First-principles data

Formula & Space group & System & Functional & Remark & Result \\
\hline
monoclinic hafnium oxide & P2$_{1}$/c, #14 & diffusion of interstitial As, path: the lowest for long-range travel within one plane, charge -1 & DFT (r2SCAN) & a rival form or path lies close; it may have changed its form; not checked against measurements & diffusion barrier at -2% equibiaxial strain in the (001) plane 1.903 eV \\
bond-breaking step that turns adsorbed Al(CH$_{2}$CHCH$_{2}$)I$_{2}$ into adsorbed Al(CH$_{2}$CHCH$_{2}$)I plus iodine adatom on Al/Ni-terminated NiAl(110) & - & - & rev-vdW-DF2 & this method missed its lab check & apparent activation barrier, referenced to the gas-phase reactant -2.16 eV \\
an isolated pair of neutral H and Hg atoms & - & lowest electronic state found, head-on collision, by centre-of-mass energy & scalar-relativistic MP2 & not checked against measurements & internuclear separation at closest approach for E = 1 eV 1.352 Å; internuclear separation at closest approach for E = 3 eV 1.199 Å; internuclear separation at closest approach for E = 10 eV 0.989 Å; internuclear separation at closest approach for E = 30 eV 0.778 Å; internuclear separation at closest approach for E = 100 eV 0.556 Å; internuclear separation at closest approach for E = 300 eV 0.3811 Å \\
corundum (alumina) & - & pair made of interstitial H and a F-on-O substitution, charge -1, spin 1/2, about C1 symmetry, nucleus: H with 1 Al at 1.58 Å, part of the defect, 2.17 Å from the atom with the most spin & hybrid DFT (HSE06) & this charge is never the stable one & isotropic component of the ¹H hyperfine tensor 49.8 MHz; T(¹H) (A∥ = A$_{iso}$ + 2T) 14.3 MHz; spin-up minus spin-down electron count in the atom's Voronoi cell 0.143 electrons; l = 0 projected spin population in the atom's PAW sphere 0.013 electrons; N$_{p}$↑ − N$_{p}$↓ in the atom's PAW sphere 0.007 electrons \\
gaseous AsHBr & - & name: bromohydridoarsenic & binary-encounter-Bethe (BEB) theory on Hartree-Fock orbitals with an ωB97M-V threshold & not checked against measurements & k$_{ion}$ (Maxwellian electrons, k$_{BT}$ = 2 eV) 3.7e-16 m³/s; k$_{ion}$ (Maxwellian electrons, k$_{BT}$ = 3 eV) 2.7e-15 m³/s; k$_{ion}$ (Maxwellian electrons, k$_{BT}$ = 5 eV) 1.6e-14 m³/s; k$_{ion}$ (Maxwellian electrons, k$_{BT}$ = 10 eV) 7.2e-14 m³/s \\
hexagonal boron nitride & - & La-on-B substitution & DD-RSH-CAM & the carriers may be the host's own; less sure for a partly filled d or f shell & trap level E$_{t}$ − E$_{v}$ (1+/0) 1.48 eV; trap depth E$_{c}$ − E$_{t}$ (1+/0) 5.25 eV; trap level E$_{t}$ − E$_{v}$ (0/1-) 5.79 eV; trap depth E$_{c}$ − E$_{t}$ (0/1-) 0.94 eV \\
amorphous SiO2 with 4.1 OH per nm² & - & Mo(CO)6 adsorbed on a full inhibitor layer of butyltrihydroxysilane (bound by Si(nBu)(OH)3 + H* → SiC4H11O2* + H2O; 2.8 per nm²), less one molecule per cell,, 1.45 nm² cell & HSE06-D3(BJ)//r²SCAN+rVV10 & not checked against measurements; one patch of a glass that a learned potential made; the slab has a lower form & energy change on adsorption of the intact molecule (negative if bound) -0.84 eV \\
gas-phase reaction InH3(OMe2) → InH3 + Me2O & - & - & ωB97M(2)//PBE0-D3(BJ) & this method missed its lab check & BDE_298 59.1 kJ/mol \\
amorphous InGaZnO_x (In/Ga/Zn molar ratio 2/1/2) & - & Zn atom (bonded to 4 O; 3.59 Å from the defect) at interstitial H (charge -1; as H on metal; nearest metals Zn at 1.7 Å, In at 1.8 Å, In at 2.4 Å, In at 3.1 Å and Zn at 3.6 Å) & DFT (r2SCAN) & such values missed their lab check; a learned potential made the glass; usually not the lowest form at this charge & C_Q(⁶⁷Zn) -23.6 MHz; quadrupole asymmetry parameter η 0.55 \\
solid Ba(C2H12B2N)2(dme) (C2H12B2N has SMILES [BH3-][N+]([BH3-])(C)C) & - & molecules joined by long bonds, space group P21/c, 4 formula units per primitive cell & rev-vdW-DF2 & this method missed its lab check on differences between like compounds; this functional's sublimation energies depend on the pseudopotentials & static-lattice sublimation energy 189.5 kJ/mol; ΔH$_{sub}$(298 K) estimated as ΔE$_{static}$ − 2RT 184.6 kJ/mol; intermolecular cohesive energy (molecules fixed in their crystal conformation) 240.6 kJ/mol; energy change upon gas-phase geometry optimization of a molecule extracted from the crystal -51.1 kJ/mol \\
YPdPb & P-62m & r2SCAN structure & hybrid DFT (HSE06) & - & mean Fermi velocity v$_{F}$ 6.07 ×10⁵ m/s \\
HI decomposition (HI* → H* + I*) over O-modified Mo(110) with 10.7 O adatoms per nm² & - & supercell area of 1.12 nm² & r²SCAN+rVV10//rev-vdW-DF2 & the same calculation in rev-vdW-DF2 missed its lab check on clean surfaces' barriers; the layer has a lower arrangement that the search missed; the saddle is mainly another motion than the bond's breaking; the clean surface's value is doubtful & transition-state energy relative to that on the clean surface, both referenced to the gas phase 0.37 eV \\
gaseous SiCl2(NMe3)⁺ & - & doublet, cation of: dichloro(trimethylamine)silicon & ωB97X-D3(BJ) & - & E$_{ZPE}$ 3.516 eV \\
beta-gallium oxide & C2/m, #12 & Cl-on-O substitution, 3-fold O site (2 Ga_oct neighbors), q = +1, no phonon-carrier scattering, n$_{def}$ = 1e20 cm⁻³, isotropic average & PBEsol (partly with r²SCAN force constants) + T-matrix and Boltzmann transport & the same calculation in r2SCAN missed its lab check on dopants that give free carriers; the defect's scattering is probably a little low & lattice thermal conductivity (LTC) at T = 200 K 23.9 W m-1 K-1; lattice thermal conductivity (LTC) at T = 400 K 11.2 W m-1 K-1; lattice thermal conductivity (LTC) at T = 600 K 7.44 W m-1 K-1 \\
clean (111) surface of iridium & - & F atom (in F5Mo; bonded to Mo, and to Ir of the surface; one of 2 alike) of the adsorbed product of the step MoF6 → MoF5* + F*, 0.98 nm⁻² coverage & PBEsol ΔSCF on r²SCAN+rVV10 geometries & not checked against measurements; the product may have lower forms & F 1s BE shift (after adding the work function of the surface without adsorbates, reference: F attached to Mo in MoF$_{6}$ vapor) -4.29 eV \\
HZO (HfZrO$_{4}$) & Pc, #7 & Al-on-Zr substitution, polar orthorhombic phase, Hf and Zr in alternate (001) planes, charge 0, spin 1/2, about C1 symmetry, nucleus: Zr with 7 O at 2.04 to 2.29 Å, 3.68 Å from the atom with the most spin & hybrid DFT (HSE06) & a lower, rearranged state exists & quadrupole interaction constant eQV_zz/h for zirconium-91 -19.9 MHz; η 0.87; spin-up minus spin-down electron count in the atom's Voronoi cell -0.001 electrons; atomic d spin population ρ$_{d}$ (PAW sphere) -0.001 electrons \\
[CuF(H$_{2}$O)$_{5}$]+ (solvent: water) & - & octahedral structure, 2S + 1 = 2 & ωB97M-V/SMD//B3LYP-D4 with 12 explicit outer waters & - & net IAO charge on the outer-sphere waters 0.30 e \\
interstitial O in amorphous In-Ga-Zn oxide (In:Ga:Zn = 1:2:1) & - & at a site where it rests at charge 0 as a peroxide ion, with O bonded to In at 2.11 Å, Zn at 2.11 Å, and O bonded to Ga at 1.85 Å, In at 2.32 Å & DFT (r2SCAN) & a learned potential made the glass; not checked against measurements, and a related check on crystals missed; the RPA puts such levels lower in energy; one site in one model & trap depth E$_{c}$ − E$_{t}$ (0/2-) 1.10 eV \\
Si(110), with one H on each top Si atom & - & etch step (*Si)SiF3 + HF(g) + HF(g) → *SiH + HF(g) + SiF4(g) (HF breaking the last Si-Si back bond, with a second HF as the proton's relay; once the site has reacted with 2 HF), 1.25 nm² cell & r²SCAN+rVV10 & its k-points omit Γ, so the gap may be too wide; may include the relief of strain in an etched pit & vacuum-referenced energy of the slab's highest occupied state after reaction and desorption of any volatile product -5.35 eV; E$_{LUMO}$ − E$_{vac}$ of the slab (after the step, any gaseous product desorbed) -3.23 eV \\
gaseous TiFCl & - & name: chlorofluorotitanium & r²SCAN-D4//ωB97X-D3(BJ) & not checked against measurements; a ground state's spin is unsure & adiabatic electron affinity E$_{ea}$ 1.01 eV; vertical detachment energy (VDE) of the anion 1.12 eV \\
gas-phase dissociative ionization e⁻ + AlMe2(Me-amd) → AlMe(Me-amd)⁺ + CH3 + 2 e⁻ & - & Me-amd: N,N'-dimethylacetamidinato & r²SCAN-D4//ωB97X-D3(BJ) & not checked against measurements & thermochemical threshold at 0 K 8.41 eV \\
reaction TaBr5(g) + 7/3 [AlCl3]2(g) + 7 H2(g) → Al3Ta(s) + 5/3 AlBr3(g) + 14 HCl(g) & - & - & optB88-vdW//rev-vdW-DF2 & this method missed its lab check, putting depositions too far uphill & ΔE$_{el}$ for the reaction 15.91 eV; thermodynamic driving force as ΔG of reaction at 200 °C, each gas at 1 bar 12.02 eV; thermodynamic driving force as ΔG of reaction at 300 °C, each gas at 1 bar 11.22 eV; thermodynamic driving force as ΔG of reaction at 400 °C, each gas at 1 bar 10.45 eV \\
B out-diffusion at the Cu(111) surface & - & 2.0 at./nm² of B, subsurface-to-surface migration between the most stable sites, starting depth up to 2.15 Å & BEEF-vdW on rescaled rev-vdW-DF2 geometries & not checked against measurements & overall activation barrier E$_{a}$ (not ZPE-corrected) 0.96 eV \\
Al-terminated Al$_{3}$Ti(110) with an adlayer of C atoms & - & supercell area of 1.4 nm² & optB88-vdW//rev-vdW-DF2 & not checked against measurements & average formation energy per adsorbate at a coverage of 0.7 nm⁻², relative to gas-phase CH$_{4}$ and H$_{2}$ 2.05 eV \\